CHCCHCHCCH adsorbed on Mo(111) by detailed balance with unit sticking on optB88-vdW//rev-vdW-DF2 (remark: the same calculation in rev-vdW-DF2 missed its lab check on binding energies) -> log10 of the desorption rate constant in s⁻¹ at 200 °C -52.4, log10 of the desorption rate constant in s⁻¹ at 300 °C -39.6, log10 of the desorption rate constant in s⁻¹ at 400 °C -30.7